Calculations on the reaction O-H* + HfCl4 → O-HfCl3* + HCl at a full inhibitor layer of trimethoxy(propyl)silane (bound by Si(nPr)(OMe)3 + H* → SiC5H13O2* + CH4O; 2.8 per nm²), less one molecule per cell, on a-SiO2 with a surface OH coverage of 4.1 per nm² (1.45 nm² cell, gas at 10 Pa) with transition-state theory on ωB97M-V//r2SCAN+rVV10 (remark: not checked against measurements; an unconfirmed saddle; one patch of a glass that a learned potential made; the slab has a lower form; with estimated vibrations) yield an activation energy of the reaction from the adsorbed state, from the local Arrhenius slope at 250 °C of 0.53 eV, a log10[k(250 °C)/s⁻¹] for the adsorbed precursor state reacting of 8.1, a log10(k_rev/s⁻¹) at 250 °C of 9.5 and a log10 of the reaction probability per impingement at T = 250 °C of 0.0.